| compound | system | theory | remark | final-state contribution to the Zn 2p3/2 core-level shift relative to the substrate peak [eV] |
|---|---|---|---|---|
| hydroxylated wurtzite ZnO(0001), with 5.6 bridging OH per nm² | surface Zn atom (bonded to 4 O; 1.4 Å below the adsorbate-free surface's top heavy atom) beside the adsorbed product of the step O-ZnEt* + OH → O-Zn(OH)* + Et (earlier: ZnEt2 binds at O-H and loses Et as C2H6), coverage 0.92 per nm² | r2SCAN ΔSCF on r2SCAN+rVV10 geometries | its lab check passed, but had no case like this; the slab has an unscreened polarization field; the product may have lower forms | 0.16 |